C2H5 adsorbed on Ru(0001) precovered with 9.8 O per nm², 1.02 nm² cell; rev-vdW-DF2 (remark: the layer rearranges into a higher form than its reference, and a lower one may exist); shortest bond from adsorbate C to surface Ru 2.19 Å; shortest bond from adsorbate H to surface Ru 1.94 Å; longest C-H bond length within the adsorbate 1.17 Å; C-C bond length within the adsorbate 1.52 Å
cubic ordered Ga₀.₈₇₅Al₀.₁₂₅As (F4̄3m, no. 216), W at the Al position, an ordered alloy; HSE06; highest stable charge 1 e
(2×1)-reconstructed Si(100) carrying one Cl on every dimer atom, etch step (*O)(*Si)(*SiCl)SiCl + Cl(g) → (*O)(*SiCl)SiCl2 + *Si• (Cl• breaking the Si-Si back bond; O inserted in one of its back bonds), 1.18 nm² cell; HSE06-D3(BJ)//r2SCAN+rVV10 with a ωB97M-V cluster correction (remark: not checked against measurements; without the halogen atom's spin-orbit coupling); adsorption energy before reaction (negative if bound) -0.15 eV; reaction energy (from the separated reactants to the product) -2.04 eV
baddeleyite-type hafnium oxide, defect pair of Mg at the Hf position and S at the O position, charge -1, spin 1/2, on the O site with 3 Hf at a mean 2.08 Å, about C1 symmetry, nucleus: S with 1 O at 2.31 Å, 1 Mg at 2.36 Å and 3 Hf at 2.47 to 2.88 Å, part of the defect and with the most spin; DD-PBE0 on HSE06 geometries (remark: this charge is never the stable one; the isotropic part lacks core polarization); isotropic ³³S hyperfine coupling a 62.4 MHz; axial ³³S hyperfine coupling b (A∥ = a + 2b) 50.0 MHz